Calculated properties

TlCdInBr6 (P312), (11-20) surface, 3.5 Å film; HISS; calculated bandgap energy: 5.01 eV
O6Ta2Ti (C2/m), point defect N_O (site 4 of 5), 4.17% N; DFT (r2SCAN); lattice constant a: 9.079 Å; length of lattice vector b: 6.756 Å; lattice parameter c: 7.389 Å; mean dopant-site bond length (CN = 3): 1.996 Å; atomic volume change ΔΩ/Ω_0: -0.083 %
BaH4O2Br2 (C2/c), (001) surface, 7.6 Å film; HSE12s; calculated bandgap energy: 5.67 eV
orthorhombic zinc germanium nitride, point defect W_Zn, 1 in 8; DFT (PBEsol) (remark: doubtful: the moment doesn't fit the electron count, so bands are partly filled on this k-mesh); total spin magnetic moment of the cell: 0.922 μB; highest spin moment of any atom: 0.400 μB
AlFeMnW (F-43m), neutral point defect V_Al, 32-atom cell; DFT (r2SCAN); density of electronic states g(E) within roughly 0.4 eV on either side of the Fermi level: 0.411 states/eV per atom; degree of spin polarisation around E_F: -54.51 %; total spin magnetic moment of the cell: 3.028 μB; highest spin moment of any atom: 0.913 μB
As2Ga3In4Sb5 (P1); DFT (PBEsol); lattice constant a: 3.998 Å; length of lattice vector b: 9.056 Å; lattice parameter c: 10.30 Å
Ag2Au2BaSe8Sn2Sr (P2); DFT (PBEsol); energy relative to the composition-weighted average of BaAgAuSnSe4 and SrAgAuSnSe4 in their C2 forms: -0.496 meV per atom
SrPd6In6 (C2/m), neutral In vacancy (site 3 of 3), 26-atom cell; DFT (PBEsol); density of electronic states g(E) within roughly 0.4 eV on either side of the Fermi level: 0.484 states/eV per atom
Cd5S2Se4Zn (P31m), (10-10) face, 6.3 Å film; hybrid DFT (HSE06); calculated E_g (direct): 2.744 eV
Cr2NPtW (P4/mmm), neutral point defect V_Cr, 40-atom cell, from the pure elements; DFT (r2SCAN); defect formation enthalpy ΔH_f: 0.57 eV
S2SnSr (P21/m), (100) face, 12.6 Å film; HISS; valence band maximum below the vacuum level: 5.17 eV
Bi2O12S3 (C2/c), point defect Ti_Bi, 1 in 4; DFT (r2SCAN) (remark: doubtful: the result may have an error that comes from the set-up or the analysis); mean dopant-site bond length (CN = 9): 2.372 Å
S2Se2SnTa (P-3m1), point defect Br_S, 1 in 8; OFR2 (remark: doubtful: it includes the strain energy of another functional's geometry); substitutional energy: 0.32 eV
Rh2SrZn (R-3m), (11-20) face, 10.9 Å film; hybrid DFT (HSE06); density of electronic states g(E) within roughly 0.2 eV on either side of the Fermi level: 0.466 states/eV per atom
Fe8GaSc3 (Cm), point defect Co_Fe (site 1 of 4), 1 in 24; r2SCAN+rVV10 (remark: doubtful: it includes the strain energy of another functional's geometry); substitutional energy: -0.43 eV
CuCdAlS3 (Cm), (010) surface, 3.8 Å film; DFT (PBEsol); valence band maximum below the vacuum level: 5.42 eV